DFT results

When Ni₈P (Cmmm) is calculated with DFT-LDA, the shear modulus is 94 GPa and the Young's modulus is 250 GPa.